Computed values

Mg2GeO4 [Fd-3m] by r2SCAN+rVV10 → net magnetic moment μ 0.0 μ_B/atom